DFT results

- GeSe₂ with an amorphous structure, one CO2 molecule: transition-state theory on PBE0-D3(BJ) on r2SCAN+rVV10 geometries (remark: not checked against measurements; a learned potential made the glass; may hold only below about 10^5 Pa; uncertain by an order of magnitude or more; a real film may be far more permeable; in some cells counted from a lower form of the glass, or the top is approximate, as no saddle converged) log10 permeability in mol/(m s Pa) at 25 °C (dilute-gas limit, median of 5 cells) -22.3
- amorphous Al₂O₃ (bare surface), recoil ejection of Al from the surface, Al atom 1.23 Å below the topmost atom, with 4 Al-O bonds to the surface, 19.55 eV recoil along the outward surface normal, 1.11 nm² cell, 0 K, single trajectory: r2SCAN molecular dynamics (remark: a learned potential made the glass) net potential-energy increase ΔE_p after 41.75 fs 12.71 eV, net potential-energy increase ΔE_p after 49.37 fs 13.67 eV, net potential-energy increase ΔE_p after 59.38 fs 14.56 eV, net potential-energy increase ΔE_p after 70.33 fs 15.08 eV, net potential-energy increase ΔE_p after 80.11 fs 15.66 eV
- non-polar orthorhombic (Pbcn) HfO2 with Y on 6.25% of the cation sites and Ta on 6.25% of the cation sites, clamped to the polar phase's (001) plane at -2% biaxial strain, in its own lowest orientation, one quasi-random Hf28Y2Ta2O64 cell: DFT-PBEsol (remark: not checked against measurements) calculated VBM–CBM gap (counting any defect levels) 4.3 eV
- SiO₂ on (111) silicon (model 2), O atom (bonded to 1 Si at 1.55 Å; 0.0 Å from the defect's centre; 0.8 Å into the amorphous SiO2 from the interface) at an O dangling bond (backed by one Si) (charge -1; 0.8 Å into the amorphous SiO2 from the interface) in a stack: DFT-HSE06 (remark: one small model of the interface) IAO partial charge on O in the ground state -0.96 e
- H-terminated Ge(111) with one H per top-layer Ge atom, etch step (*Ge)GeCl3 + Cl(g) → *Ge• + GeCl4(g) (Cl• breaking the last Ge-Ge back bond; once the site has reacted with 2 HCl), surface area of 1.25 nm² per cell: r2SCAN+rVV10 (remark: this method missed its lab check on barriers; a barrierless path may exist; semilocal DFT tends to lower or remove radicals' barriers) energy barrier from the adsorbed state 0.24 eV
- gas-phase ligand exchange Ir(Me-amd)(CO)2 + AlCl3 → IrCl(CO)2 + Al(Me-amd)Cl2, Me-amd: N,N'-dimethylacetamidinate: ωB97M-V//ωB97X-D3(BJ) Eckart tunneling coefficient of the highest-lying transition state at 100 °C 1, Eckart tunneling coefficient of the highest-lying transition state at 200 °C 1, Eckart tunneling coefficient of the highest-lying transition state at 300 °C 1, Eckart tunneling coefficient of the highest-lying transition state at 400 °C 1
- gas-phase formation of PtBrCl(CO)₂ and HCl from PtCl₂(CO)₂ and HBr by protonolysis: ωB97M-V//ωB97X-D3(BJ) (remark: this method missed its lab check on activation energies) activation enthalpy ΔH‡ at 298 K for the singlet pathway from isolated reactants 60.3 kJ/mol
- In-Zn-O in the amorphous phase (In:Zn at. ratio 1:5), O atom (bonded to 2 In and 2 Zn; 3.40 Å from the defect) at an O vacancy (charge 0; the missing O was bonded to 4 Zn; nearest metals Zn at 1.6 Å, Zn at 1.7 Å, Zn at 1.8 Å, Zn at 2.0 Å and Zn at 3.4 Å): LAK on r2SCAN geometries (remark: such values missed their lab check; a learned potential made the glass) ¹⁷O quadrupolar coupling constant C_Q 1.80 MHz